Simulation summary

[r2SCAN molecular dynamics] amorphous HfO2 (6.7 OH per nm²) after substitution of Br for OH at 3.3 per nm², recoil ejection of Hf from the surface, kick along the outward normal to the Hf atom, which has 5 Hf-O and 2 Hf-Br bonds to the surface and lies 3.55 Å below the highest atom, 1.19 nm² cell at 0 K, one trajectory after a recoil of 22.43 eV, the departing fragment being the kicked atoms with any ligands that hung on them, less any that have broken away (remark: may be off, as the trajectory didn't conserve energy well; a learned potential made the glass): KE_⊥ of the departing fragment at 98.22 fs = 5.06 eV, KE_⊥ of the departing fragment at 122.08 fs = 3.64 eV, KE_⊥ of the departing fragment at 154.51 fs = 1.91 eV, KE_⊥ of the departing fragment at 201.05 fs = 0.64 eV, KE_⊥ of the departing fragment at 253.46 fs = 0.96 eV, KE_⊥ of the departing fragment at 296.09 fs = 1.86 eV